compound & system & theory & remark & E$_a$ relative to separately adsorbed reactants [eV] \\
\hline
reaction Ru(C2H5)Cp(CO)2* + O* → Ru(CH3CH)Cp(CO)2* + OH* on Ru(0001) & - & optB88-vdW//rev-vdW-DF2 & the same calculation in rev-vdW-DF2 missed its lab check & 1.37 \\
MoO(OH)Cl$_2$* + H* → MoOCl$_2$* + H$_2$O* on Si-terminated Mo$_3$Si(110) & - & optB88-vdW//rev-vdW-DF2 & the same calculation in rev-vdW-DF2 missed its lab check; a lower path, on which other bonds change too, may exist; only an estimate, as no saddle converged & 1.66 \\
surface step CH$_3$N(CH$_3$)CHO* + O* → CH$_3$N(CH$_3$)CO* + OH* on the (111) face of copper & - & rev-vdW-DF2 & this method missed its lab check & 0.75 \\
*Mo(NH$_2$)Cl$_3$ + *H → *Mo(NH$_2$)Cl$_2$ + *HCl over Mo/N-terminated β-phase Mo$_2$N(001) & - & optB88-vdW//rev-vdW-DF2 & the same calculation in rev-vdW-DF2 missed its lab check; the program warned about an electronic state; only an estimate, as no saddle converged & 2.66 \\
step from cyclo[CH$_2$CHCHCHCH$_2$CHCHCH]* and O* (initial state) to cyclo[CCHCH$_2$CHCHCHCH$_2$CH]* and OH* (final state) on the Rh(111) facet & - & optB88-vdW//rev-vdW-DF2 & the same calculation in rev-vdW-DF2 missed its lab check & 1.61 \\
surface step CH$_2$CH$_2$I* + O* → CH$_2$ICH* + OH* on the (110) face of molybdenum & - & r²SCAN+rVV10//rev-vdW-DF2 & the same calculation in rev-vdW-DF2 missed its lab check; only an estimate, as no saddle converged; a reactant or product has no intact minimum & 0.64 \\
surface step CH$_2$CHCCH$_2$* + O* → CH$_2$CCHCH* + OH* on the (111) face of iridium & - & r²SCAN+rVV10//rev-vdW-DF2 & the same calculation in rev-vdW-DF2 missed its lab check & 1.58 \\
surface reaction WBr₅* + Si* → WBr₄* + SiBr* on the Si-terminated (112) surface of tetragonal WSi₂ & - & optB88-vdW//rev-vdW-DF2 & the same calculation in rev-vdW-DF2 missed its lab check; further bonds break past the saddle & 0.84 \\
surface reaction Ti(NH)Br$_3$* + H* ⟶ Ti(NH)Br$_2$* + HBr* on the N/Ti-terminated TiN(100) slab & - & RPBE//rev-vdW-DF2 & freeing the products takes more than this barrier; a reactant or product has no intact minimum & 1.82 \\
reaction Ti(CH3)2Cp2* + H* → Ti(CH3)2(Cp)* + CpH* on Al-terminated Al3Ti(110) & - & r²SCAN+rVV10//rev-vdW-DF2 & the same calculation in rev-vdW-DF2 missed its lab check; may include the slab's own magnetism; only an estimate, as no saddle converged & 1.90 \\
surface reaction MoO(OH)Br$_2$_ads + H_ads → MoOBr$_2$_ads + H$_2$O_ads on Si-terminated tetragonal MoSi$_2$(112) & - & RPBE//rev-vdW-DF2 & the surface itself rearranges; only an estimate, as no saddle converged; further bonds break past the saddle & 0.96 \\
NH$_3$* + O* → NH$_2$* + OH* on Si-terminated TaSi$_2$(10$\bar{1}$2) & - & r²SCAN+rVV10//rev-vdW-DF2 & the same calculation in rev-vdW-DF2 missed its lab check; the surface itself rearranges; the barrier may be too low, as DFT didn't follow the whole path & 0.76 \\
the reaction Ta(NH2)Cl2* + H* → Ta(NH2)Cl* + HCl* on N-terminated ε-TaN(10-11) & - & optB88-vdW//rev-vdW-DF2 & the same calculation in rev-vdW-DF2 missed its lab check; a much lower path may exist; the saddle is mainly another motion than the bond's breaking; a reactant or product has no intact minimum & 3.14 \\
AlH(CH$_3$)$_2$Cl* + TaCl$_4$* -> Al(CH$_3$)$_2$Cl* + TaHCl$_4$* on Al-terminated Al$_3$Ta (110) & - & RPBE//rev-vdW-DF2 & the program warned about an electronic state; the barrier may be too low, as DFT didn't follow the whole path; a much lower path may exist & 1.91 \\
surface step C$_2$H$_5$* + O* → CH$_3$CH* + OH* on the (110) face of tungsten & - & rev-vdW-DF2 & this method missed its lab check & 1.35 \\
reaction Al(C$_2$H$_5$)$_3$* + CuCl* → Al(C$_2$H$_5$)$_3$Cl* + Cu* on the Al-terminated θ-CuAl$_2$(001) surface & - & optB88-vdW//rev-vdW-DF2 & the same calculation in rev-vdW-DF2 missed its lab check; further bonds break past the saddle & 0.43 \\
Langmuir–Hinshelwood step CoCl* + H* → Co* + HCl* on Si-terminated CoSi$_2$(111) & - & optB88-vdW//rev-vdW-DF2 & the same calculation in rev-vdW-DF2 missed its lab check & 1.32 \\
reaction of adsorbed SiN(CH$_3$)$_2$ with adsorbed H to give adsorbed HN(CH$_3$)$_2$ and adsorbed Si on the Si-terminated (111) surface of NiSi$_2$ & - & RPBE//rev-vdW-DF2 & the saddle is only one stage's, and another may be higher; DFT didn't follow the whole path & 0.74 \\
NiCl* + H* → Ni* + HCl* on Ni/Si-terminated NiSi(111) & - & RPBE//rev-vdW-DF2 & - & 2.14 \\
surface step Ni(CH$_2$CHCH$_2$)$_2$* + H* → Ni(CH$_2$CHCH$_2$)* + CH$_3$CHCH$_2$* on the (111) face of nickel & - & optB88-vdW//rev-vdW-DF2 & the same calculation in rev-vdW-DF2 missed its lab check; the saddle is only one stage's, and another may be higher; DFT didn't follow the whole path & 1.10 \\
the reaction HCl* + O* → OH* + Cl* on Al/Sc-terminated Al3Sc(111) & - & r²SCAN+rVV10//rev-vdW-DF2 & the same calculation in rev-vdW-DF2 missed its lab check & 0.15 \\
reaction Ti(CH3CH(CH3)O)* + H* → Ti* + CH3CH(CH3)OH* on Al-terminated γ-TiAl(110) & - & r²SCAN+rVV10//rev-vdW-DF2 & the same calculation in rev-vdW-DF2 missed its lab check; the energy of spin polarization is rev-vdW-DF2's; the saddle is only one stage's, and another may be higher; DFT didn't follow the whole path; the slab's lower magnetic state isn't used & 2.44 \\
elementary step Al(C$_2$H$_5$)$_3$* + NiCl$_2$* → Al(C$_2$H$_5$)$_3$Cl* + NiCl* on Al/Ni-terminated NiAl(110) & - & r²SCAN+rVV10//rev-vdW-DF2 & the same calculation in rev-vdW-DF2 missed its lab check; the saddle is only one stage's, and another may be higher; DFT didn't follow the whole path & 1.03 \\
the reaction RuF5* + AlH3* → AlH3F* + RuF4* on Al-terminated RuAl(100) & - & r²SCAN+rVV10//rev-vdW-DF2 & the same calculation in rev-vdW-DF2 missed its lab check & 0.93 \\
reaction Rh(Me-amd)* + H* → Rh* + HMe-amd* on Al/Rh-terminated RhAl(110) & HMe-amd: N,N'-dimethylacetamidine, Me-amd: N,N'-dimethylacetamidinate & RPBE//rev-vdW-DF2 & the saddle is only one stage's, and another may be higher; a lower path, on which other bonds change too, may exist; DFT didn't follow the whole path & 1.22 \\
elementary step *SiCH₃ + *H → *CH₄ + *Si on the Si-terminated (011) surface of IrSi (b < a < c setting) & - & optB88-vdW//rev-vdW-DF2 & the same calculation in rev-vdW-DF2 missed its lab check & 1.82 \\
elementary step *SiCH₃ + *H → *CH₄ + *Si on the Ni-terminated (100) surface of δ-phase Ni₂Si (b < a < c setting) & - & rev-vdW-DF2 & this method missed its lab check & 2.02 \\
Al(CH$_3$CH(CH$_2$)CH$_3$)* + H* → Al* + CH$_3$CH(CH$_3$)CH$_3$* on Al/Co-terminated CoAl(110) & - & RPBE//rev-vdW-DF2 & - & 2.03 \\